Y10PN (space group P2/m) / DFT-PBEsol / V/N 27.7 Å^3/atom
4H-Ag (space group P63/mmc) / DFT-PBEsol / electronic DOS in a window of about ±0.2 eV centered on the Fermi energy 0.273 states/eV per atom / Fermi-surface average of v$_F$ 13.55 10⁵ m/s
InGa$_5$Bi$_6$ (space group P3m1), under biaxial strain of -3% in the (0001) plane / DFT-HSE06 / calculated VBM–CBM gap 0.00 eV
ordered Mg$_{0.5}$Hg$_{0.5}$S (space group Cm) / DFT-PBEsol / V/N 21.7 Å^3/atom
Rb$_2$H$_2$Te (space group C2/c), under biaxial strain of +1.6% in the (100) plane, other dimensions fixed / DFT-r2SCAN (remark: without LO-TO splitting) / maximum zone-center phonon frequency (no LO-TO splitting) 4294 cm^-1
Ba$_2$OsBiO$_6$ (space group R$\bar{3}$) / B3LYP (remark: not the ground state) / calculated VBM–CBM gap 2.37 eV
Hf$_3$Ru$_6$InGa$_2$ (space group Immm) / DFT-r2SCAN / electronic DOS in a window of about ±0.4 eV centered on the Fermi energy 0.851 states/eV per atom / highest Gamma-point phonon wavenumber of the calculated cell 219.2 cm^-1 / energy relative to the composition-weighted average of HfRu$_2$In and HfRu$_2$Ga in their Fm$\bar{3}$m forms 8.369 meV/atom
Zn$_3$S$_2$Te (space group P3m1) / r²SCAN-L / harmonic mean of the directional hole effective masses 0.301 m₀